Simulation summary

## ZnSiF6 (space group R-3)
HSE06+D3 results
formation enthalpy: -3.02 eV atom⁻¹

## Si: the Si(001) surface with 1 B and 1 C added, structure 60cc3f
PBEsol results
net change in energy since the start: 0.00 eV

## ScPo (space group P63/mmc), (10-10) surface
r2SCAN+rVV10 results
γ$_{surf}$: 0.68 J/m^2

## orthorhombic Ba$_2$Pd$_2$Cd (space group Immm, no. 71)
DFT-r2SCAN results
V/N: 28.1 Å^3/atom

## cubic Zr$_2$RePd (space group Fm-3m, no. 225), compare: structure
PBEsol against the same structure results
relative energy ΔE$_{PBEsol}$ referenced to the lower-energy structure reported for the trial: 46 meV/atom

## orthorhombic MoGaAl$_4$ (space group C222$_1$, no. 20)
DFT-r2SCAN results
V/N: 15.2 Å^3/atom

## orthorhombic CaHfO$_3$
DFT-r2SCAN results
formation enthalpy: -3.65 eV atom⁻¹
experimental value: formation enthalpy = -433 kcal/mol, or -3.755 eV/atom (298 K)

## rhombohedral Ba$_2$LaN$_2$ (space group R-3m, no. 166)
rev-vdW-DF2 results
V/N: 26.8 Å^3/atom

## tetragonal SrS$_3$ (space group P-42$_1$m, no. 113)
r2SCAN+rVV10 results
formation enthalpy: -1.23 eV atom⁻¹

## LaLuSe3 (space group Cmcm)
DFT-r2SCAN results
formation enthalpy: -2.24 eV atom⁻¹

## trigonal Lu$_2$TeO$_6$ (space group P321, no. 150)
DFT-r2SCAN results
formation enthalpy: -2.75 eV atom⁻¹

## monoclinic Cu2GeS4Zr (space group P2/m, no. 10)
DFT-r2SCAN results
V/N: 19.1 Å^3/atom

## monoclinic La$_2$Fe$_2$Si$_2$C (space group C2/m, no. 12)
DFT-r2SCAN results
largest atom-resolved magnetic moment: 1.68 μ_B
μ_0M_s: 0.00 T
magnitude of the spin polarization at the Fermi level: 0.0 %
energetic preference for ferromagnetism over the lowest-lying alternative ordering: -81 meV per magnetic atom

## monoclinic InCrO$_4$Cl(20-1) (space group C2/m, no. 12)
band alignment in G0W0 (on r2SCAN's bands) results
ionization energy (G0W0): 9.37 eV
one-shot GW electron affinity at the most stable facet: 4.95 eV

## WC on 2.8 nm HfO2 and 0.4 nm SiO2, oxygen plane with 2 N
LDA results
threshold voltage V$_{th}$: -0.0394 V
decimal logarithm of the gate-oxide leakage current density: -5.01 A/cm²
2D carrier density in the channel: 12.9 10¹²/cm²
effective WF: 4.16 eV
work of separation: 6.20 J/m^2

## orthorhombic MgIrSi (space group Pnma, no. 62)
DFT-PBEsol results
theoretical density: 8.87 g/cm3
electronic density of states at the Fermi level N(E$_F$): 0.37 per eV per atom